DFT results

Within LAK on r2SCAN geometries, an In atom (neighbours O at 2.11, 2.12, 2.14, 2.14 and 2.36 Å; nearest metal Ga at 3.03 Å; 5.39 Å from the defect) at an O vacancy holding one H (charge 0; as H on metal; the missing O was bonded to 1 In, 1 Ga and 1 Zn; nearest metals Zn at 1.7 Å, Ga at 1.9 Å, In at 2.8 Å, Ga at 3.2 Å and Zn at 3.7 Å) in low-density non-crystalline InGaZnO4 (mass density 4.75 g/cm³) (remark: not checked against measurements; a learned potential made the glass; it may ionize in a larger cell; the isotropic part lacks core polarization; this form is never the stable one in HSE06) is found to have an isotropic hyperfine parameter a for In-115 of 330 MHz, a ¹¹⁵In hyperfine interaction along the principal axis of weakest coupling of 324 MHz, a ¹¹⁵In HFCC (intermediate-magnitude principal component) of 324 MHz and a ¹¹⁵In hyperfine coupling tensor principal component (largest in magnitude) of 343 MHz.